First-principles data

## Ca8Pt2Zn (space group Cm)
r2SCAN results
mean Bader atomic volume of calcium: 19.7 Å³
mean Bader atomic volume of platinum: 59.6 Å³
mean Bader atomic volume of zinc: 61.2 Å³

## LaY5Te6 (space group C2/m)
r2SCAN+rVV10 results
mean Bader atomic volume of lanthanum: 24.2 Å³
mean Bader atomic volume of yttrium: 17.4 Å³
mean Bader atomic volume of tellurium: 40.8 Å³

## tetragonal Ra2AgScO4 (space group #123)
r2SCAN results
mean Bader atomic volume of silver: 28.1 Å³
mean Bader atomic volume of radium: 27.9 Å³
mean Bader atomic volume of scandium: 8.3 Å³
mean Bader atomic volume of oxygen: 13.9 Å³

## orthorhombic CsGeH3 (space group #62)
r2SCAN results
mean Bader atomic volume of cesium: 40.4 Å³
mean Bader atomic volume of germanium: 28.8 Å³
mean Bader atomic volume of hydrogen: 12.5 Å³

## orthorhombic Sr4CuAg3 (space group #25)
r2SCAN results
mean Bader atomic volume of strontium: 23.6 Å³
mean Bader atomic volume of copper: 34.6 Å³
mean Bader atomic volume of silver: 39.2 Å³

## cubic Sc4Sn3 (space group #220)
r2SCAN results
mean Bader atomic volume of scandium: 13.1 Å³
mean Bader atomic volume of tin: 38.3 Å³

## orthorhombic La5IrAu2N (space group #36)
r2SCAN results
mean Bader atomic volume of lanthanum: 25.0 Å³
mean Bader atomic volume of iridium: 32.8 Å³
mean Bader atomic volume of gold: 38.6 Å³
mean Bader atomic volume of nitrogen: 17.0 Å³

## rhombohedral LaRhIr2Ga4 (space group #166)
r2SCAN results
mean Bader atomic volume of lanthanum: 23.0 Å³
mean Bader atomic volume of rhodium: 15.4 Å³
mean Bader atomic volume of iridium: 22.5 Å³
mean Bader atomic volume of gallium: 13.8 Å³

## monoclinic La5O2NS4 (space group #12)
r2SCAN results
mean Bader atomic volume of lanthanum: 20.6 Å³
mean Bader atomic volume of oxygen: 14.4 Å³
mean Bader atomic volume of nitrogen: 18.4 Å³
mean Bader atomic volume of sulfur: 29.1 Å³

## trigonal Sr5Bi2Te2S6 (space group #164)
r2SCAN+rVV10 results
mean Bader atomic volume of strontium: 18.8 Å³
mean Bader atomic volume of bismuth: 25.5 Å³
mean Bader atomic volume of tellurium: 41.3 Å³
mean Bader atomic volume of sulfur: 34.2 Å³

## Pd5Pt6Al (space group Cmmm)
r2SCAN results
mean Bader atomic volume of palladium: 14.2 Å³
mean Bader atomic volume of platinum: 17.1 Å³
mean Bader atomic volume of aluminum: 5.1 Å³

## orthorhombic SmIrSb (space group #62)
r2SCAN results
mean Bader atomic volume of samarium: 18.2 Å³
mean Bader atomic volume of iridium: 25.3 Å³
mean Bader atomic volume of antimony: 22.3 Å³

## hexagonal Hf2CBi (space group #194)
r2SCAN results
mean Bader atomic volume of hafnium: 14.0 Å³
mean Bader atomic volume of carbon: 15.0 Å³
mean Bader atomic volume of bismuth: 29.6 Å³

## cubic Ni7Al (space group #225)
r2SCAN results
mean Bader atomic volume of nickel: 11.6 Å³
mean Bader atomic volume of aluminum: 4.8 Å³

## rhombohedral VGa12Al6 (space group #148)
r2SCAN results
mean Bader atomic volume of vanadium: 12.7 Å³
mean Bader atomic volume of gallium: 19.7 Å³
mean Bader atomic volume of aluminum: 13.9 Å³

## tetragonal Sr4AgZn (space group #123)
r2SCAN results
mean Bader atomic volume of strontium: 31.2 Å³
mean Bader atomic volume of silver: 50.0 Å³
mean Bader atomic volume of zinc: 50.9 Å³